Calculated properties

Ca2O6SnZr (I4/m) by DFT (LDA) (remark: doubtful: it includes the strain energy of another functional's geometry) => E_f -3.1 eV per atom
Co3Fe2Ni3 (P-4m2) by DFT (LDA) => E_f 0.0 eV per atom
Sn3Si4Ge7 (Cm) by DFT-PBEsol => E_f 0.1 eV per atom
HgPb2SnTe4 (I4/mmm) by MACE-MPA-0 (machine-learned potential) => E_f -0.3 eV per atom
S4SnW (Cmmm) by PET-OMat-S (machine-learned potential) (remark: doubtful: it relaxed to a cell whose proportions differ from the given one's by over 8%) => E_f -0.2 eV per atom
CsGeI3 (Pnma) by MACE-MPA-0 (machine-learned potential) => E_f -1.0 eV per atom
ordered InP0.25As0.5Sb0.25 (R3m) by SevenNet-l3i5 (machine-learned potential) => E_f -0.2 eV per atom
FeGe3Ta4 (I4/mcm) by DFT-PBE => E_f -0.3 eV per atom